Formula & Symmetry & Method & Bulk modulus K [GPa] \\
\hline
Al$_{2}$ScBiO$_{6}$ & No. 14 & SevenNet-0+D3(BJ) (machine-learned potential) & 128 \\
Al$_{2}$RuBiO$_{6}$ & No. 146 & PET-OMat-S (machine-learned potential) & 164 \\